Computed values

We ran r2SCAN + harmonic transition-state theory on an O vacancy near the interface of SiO₂ on the (0001) and (000-1) faces of 4H-SiC (3.5 Å into the amorphous SiO2 from interface 1, the Si face, (0001), of 4H-SiC against SiO2, total charge 0, reaction: Si-Si + HF → Si-F + H-Si) (remark: one path at one site in one model; only one step of a longer route, starting from an intermediate; only H's modes are counted; no tunnelling; not checked against measurements) and found that its kH/kD for the forward reaction at 125 °C is 3.1, its kH/kD for the forward reaction at 400 °C is 2.0, its ratio of reverse rate constants for H and D, kr(H)/kr(D), at 125 °C is 2.9 and its ratio of reverse rate constants for H and D, kr(H)/kr(D), at 400 °C is 2.0.
We ran ωB97M-V//ωB97X-D3(BJ) on gaseous Co(C2H5)Cl and found that its ground-state spin multiplicity is 4.
When an O atom (bonded to 3 In; 3.35 Å from the defect) at an O vacancy with one H 2.1 Å away (charge -1; as H on metal; the missing O was bonded to 2 In and 1 Ga; the metals nearest to the vacant site are Ga at 1.6 Å, In at 2.0 Å, In at 2.2 Å, In at 3.7 Å and Ga at 3.7 Å) in indium gallium oxide (amorphous, 1 In per 1 Ga) is calculated with HSE06 on r2SCAN geometries (remark: such values missed their lab check; a learned potential made the glass; it may ionize in a larger cell; metals trap two of the electrons, and in HSE06 such forms are almost never as stable as charge +1), the ¹⁷O NMR quadrupolar coupling parameter C_Q is 6.11 MHz.
We ran r2SCAN+rVV10 on a surface O atom (bonded to Si, and to Mn of the adsorbate; accepting an H bond from O; 0.4 Å below the adsorbate-free surface's top heavy atom) beside the adsorbed product of the step O-H* + Mn(EtCp)2 → O-Mn(EtCp)* + EtCpH on hydroxylated α-cristobalite SiO₂(101) (single silanols, 4.9 OH/nm²) (surface concentration Γ = 0.61 nm⁻²) (remark: the product may have lower forms) and found that its oxygen–silicon bond length is 1.59 Å, its r(O_surf–Mn_ads) is 1.93 Å and its d(H···A) of the H-bond accepted from O is 2.10 Å.
When one F atom captured by the Ta monovacancy in Ta₄N₅ (I4/m) (2 Ta and 3 N around the fluorine atom) is calculated with r2SCAN meta-GGA, the F Bader charge is -0.70 e and the F Bader volume is 9.4 Å³.
When ZrO₂ (polar orthorhombic, No. 29) doped with V on 3.12% of cation sites and N on 1.56% of anion sites (fully relaxed Zr₃₁VO₆₃N supercell, one special quasi-random structure) is calculated with r2SCAN meta-GGA (remark: not checked against measurements), the average ion-clamped dielectric constant ε∞ is 5.12.
When the Si in-diffusion saddle point at the (111)-oriented Rh surface (1.8 Si/nm², most stable surface site ↔ most stable subsurface site at 2.15–4.3 Å depth) is calculated with rev-vdW-DF2 (remark: the saddle leads to a state with a displaced host atom), the height of Si relative to the top atomic plane of the clean surface is -0.29 Å, the Si–Rh NN distance is 2.22 Å and the net Bader charge of Si is 1.13 e.
When the ligand transfer F* + SiI(CH3)3 → I* + SiF(CH3)3, which hands I to a top Zn atom (originally bonded to 4 F and 1 O) on fluorinated wurtzite ZnO(10-10), with 11.9 F per nm² (1.34 nm² cell) is calculated with r2SCAN+rVV10 (remark: the surface is metastable, as it has a lower form), the r(I-Zn) at the TS, bond formed is 2.80 Å, the r(Si-F) at the TS, bond formed is 2.19 Å, the r(Si-I) at the TS, bond broken is 2.83 Å, the r(F-Zn) at the TS, bond broken is 2.01 Å and the lower bound on the imaginary frequency of the transition state is 147 1/cm.
We ran DD-RSH-CAM on interstitial W in InAlP2 (P-4m2) and found that its W–P nearest-neighbour bond length for charge +3 is 2.39 Å, its W–P nearest-neighbour bond length for charge +2 is 2.61 Å, its W–Al nearest-neighbour bond length for charge +1 is 2.57 Å and its W–Al nearest-neighbour bond length for charge 0 is 2.56 Å.
We ran HSE06 ΔSCF on r2SCAN+rVV10 geometries on an F atom (bonded to B) of intact adsorbed BF3 on non-crystalline HfO₂ carrying 6.7 fluorine atoms per nm² of surface (surface concentration Γ = 0.84 nm⁻²) (remark: its lab check passed, but had no case like this; one small patch, and a learned potential made the glass; the surface is metastable, as it has a lower form) and found that its F 1s core ionization energy (relative to the vacuum level of the surface with no adsorbate, calibrated using one experimental peak) is 691.75 eV.
When the reaction Ir(EtCp)(CO)2* → Ir(EtCp)(CO)* + CO* on Ir(111) precovered with 5.6 NH per nm² (1.61 nm² cell) is calculated with rev-vdW-DF2 (remark: this method missed its lab check on clean surfaces' barriers; the layer has a lower arrangement that the search missed; the barrier may be too high, as the path starts above the reactants' lowest state; the layer rearranges into a higher form than its reference, and a lower one may exist; the search may have missed a lower arrangement of the layer; it binds differently on the clean surface), the ΔETS relative to the clean surface (gas-phase reference for both) is 1.84 eV.
We ran r2SCAN meta-GGA on an excess fluorine atom in a-Ta₅₀Si₂₀N₃₀ (in one cell, at the highest saddle of the easiest endless path, with nearby atoms Ta 2.11, Ta 2.17, N 2.31, N 2.37, Ta 2.40, Ta 2.48, Ta 2.65 Å away, without zero-point energy) (remark: not checked against measurements; the glass itself settled at a site, which makes this unsure; a most stable site has a host atom moved to another place, and a lower one may have been missed; for H in metallic glasses such barriers are mostly above the measured ones; a learned potential made the glass) and found that its Ea for diffusion is 2.03 eV.
We ran r2SCAN-D4//ωB97X-D3(BJ) on the gas-phase formation of NbH₂Cl₃ and HCl from NbHCl₄ and H₂ by protonolysis (remark: the same calculation in ωB97M-V missed its lab check on transition metals' reaction enthalpies) and found that its enthalpy change of the reaction at 298 K is 136.0 kJ/mol.
We ran RPBE//r2SCAN+rVV10 on the reaction Si2H6(g) → SiH3* + SiH3* (dissociative adsorption; SiH3 goes to the Al atom and SiH3 to the As atom) at two bonded surface atoms (bare Al and bare As) on clean AlAs(110) (1.36 nm² cell) (remark: not checked against measurements) and found that its energy change on reactant adsorption (adsorbed minus separated) is 0.09 eV and its energy change on forming the product from the separated reactants is -0.12 eV.
We ran r2SCAN meta-GGA on AlAs (F-43m) with Ge on 6.25% of the As sites (1.4×10²¹ cm⁻³) (periodic array of neutral dopants, at the undoped r2SCAN lattice, no spin-orbit coupling) (remark: not checked against measurements) and found that its εv − εF for the undoped host with a jellium background at matched hole concentration is 0.227 eV.
When the reaction Si2H6(g) → SiH3* + SiH3* (dissociative adsorption; SiH3 goes to the Ga atom and SiH3 to the As atom) at a threefold atom at the trench's edge and the dimer atom that it bears (bare Ga and bare As) on clean (001) surface of GaAs in the β2(2×4) structure (cell cross-section 2.55 nm² parallel to the surface) is calculated with transition-state theory on HSE06-D3(BJ)//r2SCAN+rVV10 (remark: r2SCAN+rVV10 missed its lab check on barriers), the log10 of the reaction rate per free site in s⁻¹ from the gas at 1 Torr and 400 °C is -3.1, the log10 of the reaction rate per free site in s⁻¹ from the gas at 1 Torr and 550 °C is -2.1, the log10 of the reaction rate per free site in s⁻¹ from the gas at 1 Torr and 700 °C is -1.4, the base-10 logarithm of the rate constant (s⁻¹) at 400 °C, with the adsorbed state as the initial state is 1.7, the base-10 logarithm of the rate constant (s⁻¹) at 550 °C, with the adsorbed state as the initial state is 3.7 and the base-10 logarithm of the rate constant (s⁻¹) at 700 °C, with the adsorbed state as the initial state is 5.0.
We ran r2SCAN ΔSCF on r2SCAN+rVV10 geometries on a C atom (in C13H17HfO; bonded to H, 2 C and Hf; one of 8 alike) of reacted Hf(MeCp)2Me(OMe) (split into C13H17HfO (on O) and CH3 (on Cu)) on clean Cu₂O(111) surface (surface concentration Γ = 0.81 nm⁻²) (remark: not checked against measurements; another termination may be more stable; the surface is metastable, as it has a lower form; includes a rearrangement of the slab; other products may be lower) and found that its core-level C 1s binding-energy shift (relative to C bonded to H, 2 C and Hf in gaseous Hf(MeCp)2Me(OMe), a mean over 8 such atoms) is 0.00 eV, its initial-state part of the C 1s shift (relative to C bonded to H, 2 C and Hf in gaseous Hf(MeCp)2Me(OMe), a mean over 8 such atoms) is 1.29 eV and its final-state (screening) part of the C 1s shift (relative to C bonded to H, 2 C and Hf in gaseous Hf(MeCp)2Me(OMe), a mean over 8 such atoms) is -1.29 eV.
We ran harmonic transition-state theory on rev-vdW-DF2 on CH₃OH* dissociation into CH₃* and OH* on Ru(10-15) with 8.9 preadsorbed CO per nm² (1.35 nm² of surface per periodic cell) (remark: this method missed its lab check on clean surfaces' barriers; the layer rearranges into a higher form than its reference, and a lower one may exist; the search may have missed a lower arrangement of the layer) and found that its base-10 logarithm of the forward reaction rate constant in s⁻¹ at 200 °C is -2.5, its base-10 logarithm of the forward reaction rate constant in s⁻¹ at 300 °C is 0.3, its base-10 logarithm of the forward reaction rate constant in s⁻¹ at 400 °C is 2.3, its log10 of the backward rate constant in site⁻¹ s⁻¹ at 300 °C and unit coverages is -5.3 and its log₁₀ of the reaction probability per gas-surface collision at 300 °C, without blocking by the layer is -9.3.
When the gas-phase formation of Hf(CH₃S)F₃ and HF from HfF₄ and CH₃SH by protonolysis is calculated with collision-limit rate theory on CCSD(T)//ωB97X-D3(BJ) (remark: the same calculation in ωB97M-V missed its lab check on rates; no saddle was found, and the real rate may be far lower), the log10 of an upper limit on the rate constant (cm³ molecule⁻¹ s⁻¹) at 100 °C in the high-pressure limit is -22.3, the log10 of an upper limit on the rate constant (cm³ molecule⁻¹ s⁻¹) at 200 °C in the high-pressure limit is -19.6, the log10 of an upper limit on the rate constant (cm³ molecule⁻¹ s⁻¹) at 300 °C in the high-pressure limit is -17.8 and the log10 of an upper limit on the rate constant (cm³ molecule⁻¹ s⁻¹) at 400 °C in the high-pressure limit is -16.6.
When Pd diffusing interstitially in Zr (P6₃/mmc) is calculated with r2SCAN meta-GGA (remark: this method missed its lab check), the highest transition-state energy, with the substitutional dopant as the zero of energy is 1.48 eV.
When C trapped at a vacancy of Ti in RuTi (Pm-3m) (C next to 4 Ru and 1 Ti) is calculated with RPBE on rescaled r2SCAN geometries (remark: not checked against measurements), the binding energy Eb between the vacancy and the C interstitial (zero-point vibrations omitted, positive if binding is favourable) is 0.15 eV and the C–vacancy binding energy (relative to interstitial C, positive for attraction, with r2SCAN ZPE correction) is 0.20 eV.
We ran HSE06 ΔSCF on r2SCAN geometries on a defect pair of Ca incorporated on the Al sublattice and Sc incorporated on the Al sublattice in wurtzite AlN (P6₃mc) (charge -1, atom: Sc with 5 N at 2.00 to 2.89 Å, part of the defect) (remark: such values missed their lab check, which had only other elements) and found that its Sc 2p XPS chemical shift vs. Sc on the Al site (q = 0) is -0.76 eV.
When the reaction Hf* + 4 F* + 3 Sn(acac)2(g) → Hf vacancy + HfF(acac)3(g) + 3 SnF(acac)(g) at a top Hf atom (originally bonded to 6 F; already out on the surface, 6.3 Å from its lattice site) on fluorinated monoclinic HfO2(-111), with 18.3 F per nm² (in a rebuilt form of the surface, 1.31 nm² cell) is calculated with HSE06-D3(BJ)//r2SCAN+rVV10 (remark: r2SCAN+rVV10 missed its lab check on which materials etch; the surface has many rebuilt forms, and lower ones may exist; the surface is metastable, as it has a lower form), the overall reaction energy, normalized per atom removed is 1.53 eV.
When C on O's site with added H near the interface of amorphous Al2O3 on β-Ga2O3(-201) (at a depth of 0.8 Å inside the β-Ga₂O₃, measured from interface 1) is calculated with r2SCAN meta-GGA (remark: one site in one model; the defect moves or rebonds away from this site; the passivant doesn't stay bonded at the defect; an unsure charge correction; not checked against measurements), the binding energy (positive if bound) relative to a free H atom (Fermi level at the VBM of β-Ga2O3) is 4.08 eV.